Calculated properties

* Mg14MnSb in P-6m2: DFT-r2SCAN mean Mg Bader volume 13.4 Å³, mean Mn Bader volume 56.7 Å³, mean Sb Bader volume 50.3 Å³
* CsRb2Ge2Br7 in C2/m: DFT-HSE06 calculated VBM–CBM gap 1.60 eV
* orthorhombic Fe2RuSi in Pmmm, no. 47: DFT-r2SCAN average interband contribution to Im(ε) in the 800–2500 nm range 33
* monoclinic Cs2Pb2S3 in P2_1/c, no. 14: r2SCAN+rVV10 mean Cs Bader volume 39.0 Å³, mean Pb Bader volume 32.3 Å³, mean S Bader volume 34.5 Å³
* triclinic Li2Mn3SbO8 in P-1, no. 2: r2SCAN+U Mn 3d orbital occupancy per atom 4.9, barycentre of the filled part of the Mn 3d band referenced to the valence band edge E_v -4.09 eV, Sb 5s orbital occupancy per atom 0.7, barycentre of the filled part of the Sb 5s band referenced to the valence band edge E_v -8.95 eV, Sb 5p orbital occupancy per atom 1.1, barycentre of the filled part of the Sb 5p band referenced to the valence band edge E_v -5.88 eV
* orthorhombic ScTaAl2 in Pmmm, no. 47: DFT-r2SCAN modulus of the Sc atomic spin moment with SO coupling 0.25 μ_B
* rhombohedral Er7IrI12 in R-3, no. 148: r2SCAN+rVV10 B/G 1.50, longitudinal acoustic velocity 2.54 km s⁻¹, shear sound velocity 1.51 km s⁻¹, average acoustic velocity 1.67 km s⁻¹, Debye characteristic temperature 151 K, theoretical minimum κ_L 0.28 W/mK
* hexagonal La2NiP2 in P6_3/mmc, no. 194: DFT-HSE06 calculated VBM–CBM gap 0.00 eV